Computed values

compound & space group & theory & average distance d_avg from Sb to the 2 nearest atoms [Å] & average distance d_avg from Bi to the 2 nearest atoms [Å] \\
\hline
Ba4Zn2As2BiSb & Pm & DFT-HSE06 & 2.740 & 2.783 \\